Simulation summary

hydroxylated (101) surface of α-cristobalite SiO2, 4.9 OH nm⁻², all single silanols, reaction La-O-H* + Hf(NMe2)4 → La-O-Hf(NMe2)3* + HNMe2 (next cycle's ligand exchange; following O-H* + LaCp3 → O-La(C5H5)2* + CpH and then O-La(C5H5)2* + H2O → O-La(C5H5)(OH)* + CpH and then O-La(C5H5)(OH)* + H2O → O-La(OH)2* + CpH; the grafted La is bonded to two O and two OH of the surface), 1.63 nm² cell | RPBE//r2SCAN+rVV10 (remark: r2SCAN+rVV10 missed its lab check on barriers; a barrierless path may exist; a lower path may exist) | ETS relative to separated reactants 0.18 eV | Ea,rev (from adsorbed products) 1.32 eV | effective energy barrier including the desorption step (largest climb from any state to any later state) 0.53 eV